At the r²SCAN level, the indium-hydrogen pair (In_Ga–Hᵢ) in wurtzite gallium(III) nitride (charge +1, Cs symmetry, local vibrational mode: the 6th highest of 6, mostly of atoms other than the defect's H, in a phonon gap) (remark: its lab check passed, but had no case like this) shows a harmonic wavenumber of 439 cm-1, a harmonic wavenumber (D in place of the defect's H) of 427 cm-1 and a harmonic wavenumber (¹⁵N in place of ¹⁴N at an N 1.03 Å from the defect's H) of 427 cm-1. At the PBEsol at r2SCAN's lattice level, the silicon-yttrium pair (Si_Hf–Y_Hf) in monoclinic hafnia (charge -1, C1 symmetry, local vibrational mode: the 2nd highest of 3, mainly a stretch of O-Si) (remark: its lab check passed, but had no case like this; the structure may be metastable in r2SCAN) shows a harmonic wavenumber of 870 cm-1.